Calculated properties

| crystal | symmetry | case | method | energy ħω of the lower of the two B modes transverse to the diffusion path (frozen lattice) [meV] | upper local-mode energy ħω_⊥ of boron transverse to the path (frozen host) [meV] |
|---|---|---|---|---|---|
| Nb4N3 | #139 | B interstitial migration, on the way B takes a site of N and pushes that atom out, at the highest saddle for diffusion within the (001) plane, B next to 6 Nb, host N displaced off the lattice sites | DFT (r2SCAN) | 62 | 119 |